[GAM] ScNbO4(010) surface [C2/c], 15.7 Å film (remark: doubtful: the cells may differ in a second way, such as a distortion that only some of them made, so their differences needn't come from the stated change): ionization energy = 6.65 eV
[SevenNet-0+D3(BJ) (machine-learned potential)] Li2S [Pnma], (010) surface, 3.8 Å film: surface energy = 0.73 J/m2
[N12-SX] chalcopyrite CuGaSe2, Tl substitutional on Ga (Tl_Ga), 6.25% Tl: calculated widest gap near the Fermi level = 1.191 eV, calculated gap between filled and empty levels = 1.191 eV; vs experiment: undoped CuGaSe2 (chalcopyrite, I-42d): band gap 1.71 eV
[PBEsol] Li3AlGa2O6 [Cm]: bulk modulus = 88 GPa